Computed values

Within r2SCAN meta-GGA, intermetallic Mg2Pd3Ga in Cmmm is found to have a ΔEf of -0.71 eV/atom.
Within r2SCAN meta-GGA, intermetallic Y3Cu4Zn4 in Immm is found to have a mean atoms-in-molecules (AIM) charge on Y of 1.65 e, a mean atoms-in-molecules (AIM) charge on Cu of -0.90 e and a mean atoms-in-molecules (AIM) charge on Zn of -0.33 e.
Within r2SCAN meta-GGA, intermetallic CaPd4Bi2 in P4_2/mnm is found to have an interband contribution to ε2 at 0.5 eV of 79, an interband contribution to ε2 at 0.75 eV of 62, an interband contribution to ε2 at 1 eV of 45, an interband contribution to ε2 at 1.25 eV of 31, an interband contribution to ε2 at 1.5 eV of 22 and an interband contribution to ε2 at 2 eV of 16.
Within r2SCAN+rVV10, solid ethanol (C2H6O) in Pc is found to have an effective electron mass in the b direction of 1.8 m₀, an effective mass of electrons at an angle of 18° to [101] of 2.1 m₀ and an effective mass of electrons at an angle of 7° to [10−1] of 12 m₀.